Within r²SCAN, an added Al atom in a-Ge2As3Se5 (in the +1 charge state, mean over the most stable site of each cell) (remark: this method missed its lab check; a learned potential made the glass; the guest binds to a flaw of the glass in some cells) is found to have a nearest-neighbour distance from Al of 2.38 Å.
Si-site Al in the core of the 90° Si-core Shockley partial in cubic SiC (No. 216) (Burgers vector 1/6⟨112⟩, line along ⟨110⟩, glide plane (111), core structure: glide set, with the double-period reconstruction, one defect per 12.3 Å of line) was studied in r²SCAN, where its d_min(Al–X) in bulk, X = any neighboring atom, charge state -1 equals 1.97 Å and its Löwdin atomic charge on Al in the bulk (q = -1) equals 0.82 e.